DFT results

Compound & Symmetry & System & Method & Remark & Result \\
\hline
O_Se in free-standing monolayer 1T-PtSe$_2$ & - & - & hybrid DFT (HSE06) & a hybrid suits the metal reservoir poorly; a lower bound, as the guest's own compounds aren't counted; not checked against measurements & energy of formation when neutral, platinum-rich, taking oxygen from O$_2$ gas 0.03 eV; energy of formation when neutral, selenium-rich, taking oxygen from O$_2$ gas 0.80 eV \\
gaseous AlH3(OMe2) & - & - & PBE0-D3(BJ) & - & distance from the central Al to the ligand H atom 1.598 Å; distance from the central Al to the ligand O atom 1.982 Å; IAO charge on the central Al 0.57 e; QTAIM charge on the central Al 2.29 e \\
amorphous In-Ga-Zn oxide (In:Ga:Zn = 3:1:1) & - & O atom (bonded to 1 In and 2 Ga; 2.18 Å from the defect) at interstitial H (charge +1; as a hydroxyl; nearest metals In at 2.4 Å, In at 2.5 Å, In at 2.6 Å, Ga at 3.1 Å and In at 3.1 Å) & LAK on r2SCAN geometries & such values missed their lab check; a learned potential made the glass & ¹⁷O quadrupolar coupling constant C_Q 3.57 MHz \\
InGaZnO$_4$ (indium gallium zinc oxide) & P2/m & point defect $\mathrm{Mn_{Ga}}$, ordered cations, spin moment of 4 μB in the 0 charge state and 5 μB in the -1 charge state & HISS + one-dimensional multiphonon theory with HSE06 coupling & other routes probably dominate; such values missed their lab check badly, and real capture can be far faster & direct multiphonon hole capture cross-section at 300 K, charge state -1 8.7e-21 cm² \\
an isolated pair of neutral Na and Co atoms & - & lowest electronic state found, relative to the separate atoms & scalar-relativistic ωB97M-V & not checked against measurements & interaction energy ΔE$_{int}$ at 0.45 Å 800.4 eV; interaction energy ΔE$_{int}$ at 0.5 Å 580.9 eV; interaction energy ΔE$_{int}$ at 0.6 Å 329.0 eV; interaction energy ΔE$_{int}$ at 0.7 Å 200.7 eV; interaction energy ΔE$_{int}$ at 0.8 Å 126.4 eV; interaction energy ΔE$_{int}$ at 0.9 Å 78.88 eV \\
a-In–Ga–Zn–O with cation ratio In:Ga:Zn = 2:1:1 & - & Ga atom (bonded to 4 O; 2.84 Å from the defect) at an O vacancy (charge 0; the missing O was bonded to 2 In and 1 Ga; nearest metals In at 1.6 Å, In at 1.8 Å, In at 2.7 Å, Ga at 2.8 Å and Ga at 3.4 Å) & HSE06 on r2SCAN geometries & such values missed their lab check; a learned potential made the glass & NQCC C_Q for Ga-71 32.2 MHz \\
the gas-phase ligand exchange Hf(CH3O)4 + BH3 → HfH(CH3O)3 + BH2OCH3 & - & - & collision-limit rate theory on PW6B95-D3(BJ)//ωB97X-D3(BJ) & not checked against measurements; no saddle was found, and the real rate may be far lower; the pair may be trapped as a complex & log10 of an upper limit on the rate constant (cm³ molecule⁻¹ s⁻¹) at 100 °C in the high-pressure limit -9.3; log10 of an upper limit on the rate constant (cm³ molecule⁻¹ s⁻¹) at 200 °C in the high-pressure limit -9.2; log10 of an upper limit on the rate constant (cm³ molecule⁻¹ s⁻¹) at 300 °C in the high-pressure limit -9.2; log10 of an upper limit on the rate constant (cm³ molecule⁻¹ s⁻¹) at 400 °C in the high-pressure limit -9.1 \\
costibite CoSbS & Pmn21 & r2SCAN structure, axes a < b < c & r2SCAN+SOC + Boltzmann transport with a constant relaxation time & the same calculation in r2SCAN missed its lab check on Hall coefficients for a constant mean free path; its Fermi surface is small, so slight doping could change this greatly; it has a gap, or nearly one, in some functional, so may be no metal; a component's sign depends on the scattering that is assumed & weak-field ordinary Hall coefficient at 295 K with the magnetic field along the a axis 135 ×10⁻¹⁰ m³/C; ordinary Hall effect (OHE) coefficient in a weak b-axis magnetic field at 295 K (negative for electrons) 401 ×10⁻¹⁰ m³/C; initial slope dρ_H/dB of the ordinary Hall resistivity at 295 K for B ∥ c (negative if electron-like) 326 ×10⁻¹⁰ m³/C; ordinary ⟨R$_H$⟩ (295 K, B → 0, orientation average) 287 ×10⁻¹⁰ m³/C \\
solid Si8H8O12 (SMILES O1[SiH]2O[SiH]3O[SiH]4O[SiH]1O[SiH]1O[SiH](O2)O[SiH](O3)O[SiH](O4)O1) & - & crystalline molecular solid, R-3 symmetry, primitive-cell Z = 1 & rev-vdW-DF2 & - & density 1.989 g/cc; lattice constant a 9.020 Å; lattice constant c 15.095 Å; frequency of the lowest optical mode at the Γ point 48 cm-1 \\
two-atom system of uncharged B and Xe in free space & - & collision: head-on, energy: CM frame, electronic state: lowest found & scalar-relativistic Hartree-Fock & not checked against measurements & distance of closest approach at 1000 eV 0.4154 Å; distance of closest approach at 3000 eV 0.2595 Å \\
p(2×2) asymmetric-dimer reconstruction of clean Si(100) & - & S atom (bonded to 2 O) of intact adsorbed SO2, surface coverage 0.85 nm⁻² & r2SCAN on r2SCAN+rVV10 geometries & - & Bader atomic charge q(S) in the electronic ground state 1.09 e \\
dissociative electron attachment to gas-phase GeCl$_2$I yielding Cl⁻ and GeClI & - & - & ωB97M-V//ωB97X-D3(BJ) & not checked against measurements & thermochemical threshold E$_{th}$(0 K) -1.52 eV \\